| Crystal | Space group | Case | Functional | Remark | ΔE_f [eV] |
|---|---|---|---|---|---|
| Mo3WS4Se4 | Pm, No. 6 | neutral S vacancy (site 4 of 4), 24-atom supercell, elemental reference states | PBE | doubtful: it includes the strain energy of another functional's geometry | 2.94 |
| AlInPAs | Pm, No. 6 | neutral Al vacancy (site 2 of 3), 24-atom supercell, elemental reference states | r2SCAN | doubtful: it includes the strain energy of another functional's geometry | 4.85 |
| NbYBe2Si2 | P-3m1, No. 164 | neutral Be vacancy, 24-atom supercell, elemental reference states | PBEsol | doubtful: it includes the strain energy of another functional's geometry | 0.81 |
| ordered In0.25Ga0.75N | P63mc, No. 186 | neutral Ga interstitial, 48-atom supercell, elemental reference states | PBEsol | - | 6.44 |
| AuKS | Cmcm, No. 63 | neutral Au interstitial, 24-atom supercell, elemental reference states | r2SCAN+D3(BJ)-ATM+SOC | doubtful: it includes the strain energy of another functional's geometry | 2.48 |
| TiZr2HfO8 | I-4, No. 82 | neutral O vacancy (3-fold site), 24-atom supercell, elemental reference states | r2SCAN | doubtful: it includes the strain energy of another functional's geometry | 6.42 |
| IrMoTi2Si4 | Pm, No. 6 | neutral antisite Ir on the Mo sublattice, 32-atom supercell, elemental reference states | PBE | - | -0.53 |
| CdMg3O4 | Pm | neutral O vacancy (site 3 of 4), 32-atom cell, from the pure elements | PBEsol | - | 4.54 |
| Au5CoSn6 | P-3m1 | neutral Au vacancy (site 3 of 3), 36-atom cell, from the pure elements | PBEsol | - | 1.00 |
| Pb2ZrTiO6 | P4mm | neutral Pb vacancy (site 2 of 2), 30-atom cell, from the pure elements | LDA | doubtful: it includes the strain energy of another functional's geometry | 5.57 |
| ordered W0.25Mo0.75N | P-3m1, No. 164 | neutral N vacancy (next to 3 Mo and 3 W), 32-atom supercell, elemental reference states | SevenNet-0 (machine-learned potential) | - | 1.23 |
| WTi9Ge6 | Amm2, No. 38 | neutral Ti vacancy (site 1 of 4), 32-atom supercell, elemental reference states | PBE | - | 2.53 |